Calculated properties

* dissociation of Ru(PF$_3$)$_5$* into Ru(PF$_3$)$_4$* and PF$_3$* on the Ru(0001) surface precovered with PF$_3$ at 1.9 nm⁻², slab cell with a surface area of 1.59 nm²: RPBE//rev-vdW-DF2 (remark: the saddle is mainly another motion than the bond's breaking; further bonds break past the saddle; the reactant is unbound in this method, so this means little) activation barrier relative to the adsorbed reactant 1.62 eV
* reaction HCOOH* → HCO* + OH* on Mo(110) precovered with 1.1 PhMe per nm², slab cell with a surface area of 1.75 nm²: r2SCAN+rVV10//rev-vdW-DF2 (remark: the same calculation in rev-vdW-DF2 missed its lab check on clean surfaces' barriers) activation barrier relative to the adsorbed reactant 0.33 eV, E$_a$,rev (from separately adsorbed products) 1.92 eV
* Hf(NH$_2$)F$_2$* → Hf(NH$_2$)F* + F* on Hf/N-terminated HfN(100): optB88-vdW//rev-vdW-DF2 (remark: the same calculation in rev-vdW-DF2 missed its lab check) activation barrier relative to the adsorbed reactant 0.86 eV
* reaction Ir(Me-amd)(CO)2* → Ir(Me-amd)(CO)* + CO* on Ir(111) precovered with 7.4 Si per nm², 1.61 nm² cell, Me-amd: N,N'-dimethylacetamidinate: r2SCAN+rVV10//rev-vdW-DF2 (remark: the same calculation in rev-vdW-DF2 missed its lab check on clean surfaces' barriers; the surface itself rearranges; the barrier may be far too high, as the path may not begin at the reactant's lowest pose) activation barrier relative to the adsorbed reactant 1.96 eV
* the reaction HCl* → Cl* + H* on Si-terminated NbSi2(10-12) precovered with 13.7 F per nm², 1.53 nm² cell: RPBE//rev-vdW-DF2 (remark: the surface itself rearranges; the layer rearranges into a higher form than its reference, and a lower one may exist; may include a further rebuilding of the surface) activation barrier relative to the adsorbed reactant 0.64 eV, E$_a$,rev (from separately adsorbed products) 0.96 eV
* elementary step CH$_3$CH$_2$I* + * → CH$_3$CHI* + H* on Pt(111): RPBE//rev-vdW-DF2 activation barrier relative to the adsorbed reactant 1.17 eV, E$_{TS}$ − E(gas-phase reactant) 1.01 eV
* Si$_2$Cl$_6$(ads) → SiCl$_2$SiCl$_3$(ads) + Cl(ads) on Si-terminated TaSi$_2$(10-12), N(CH$_3$)$_2$-precovered at 2.6 nm⁻², slab cell with a surface area of 1.53 nm²: rev-vdW-DF2 (remark: this method missed its lab check on clean surfaces' barriers) activation barrier relative to the adsorbed reactant 1.10 eV, E$_{TS}$ − E(gas-phase reactant) 0.41 eV, difference in gas-referenced transition-state energy between the covered and clean surfaces (covered − clean) 0.62 eV
* RuO$_4$* → RuO$_3$* + O* on Ru/Si-terminated CsCl-type RuSi(110) with 6.2 Cl/nm² preadsorbed, slab cell with a surface area of 0.97 nm²: RPBE//rev-vdW-DF2 (remark: the surface itself rearranges; the layer rearranges into a higher form than its reference, and a lower one may exist; the saddle has no imaginary mode on a rigid slab; the search may have missed a lower arrangement of the layer) activation barrier relative to the adsorbed reactant 0.02 eV
* the reaction Rh(CH2CHCH2)(CO)2* → Rh(CO)2* + CH2CHCH2* on Rh(111) precovered with 7.9 CO per nm², 1.01 nm² cell: rev-vdW-DF2 (remark: this method missed its lab check on clean surfaces' barriers; the barrier may be too high, as the path starts above the reactants' lowest state; the layer rearranges into a higher form than its reference, and a lower one may exist; a lower path may have been missed) activation barrier relative to the adsorbed reactant 2.23 eV, E$_{TS}$ − E(gas-phase reactant) 0.05 eV
* the reaction CH3CNCH3* → CH3CNCH2* + H* on Co/Si-terminated CoSi2(110): optB88-vdW//rev-vdW-DF2 (remark: the same calculation in rev-vdW-DF2 missed its lab check) activation barrier relative to the adsorbed reactant 1.23 eV
* splitting of surface-bound Al(N(CH$_3$)$_2$)F into adsorbed Al(N(CH$_3$)$_2$) and one fluorine adatom on a Ni$_2$Al$_3$(10-11) slab terminated by aluminum: RPBE//rev-vdW-DF2 activation barrier relative to the adsorbed reactant 0.83 eV
* the reaction Si2H6* → SiH3SiH2* + H* on Si-terminated MnP-type RhSi(011) (axes b < a < c) precovered with 4.4 CH2CHCH2 per nm², 1.58 nm² cell: RPBE//rev-vdW-DF2 (remark: an adsorbed state may be short-lived; the barrier may be too high, as the path starts above the reactants' lowest state; the layer rearranges into a higher form than its reference, and a lower one may exist; the saddle is mainly another motion than the bond's breaking; the reactant is unbound in this method, so this means little) activation barrier relative to the adsorbed reactant 2.22 eV